Simulation summary

zinc-blende ZnS(110), with one H2S for each top Zn, a third of them split into SH and H, surface Zn atom (bonded to 4 S; 3.9 Å below the surface's top heavy atom; one of 3 alike) by r2SCAN+rVV10 (remark: the surface is metastable, as it has a lower form) -> distance from Zn to its nearest bonded S neighbour 2.30 Å, length of the longest zinc–sulfur bond 2.35 Å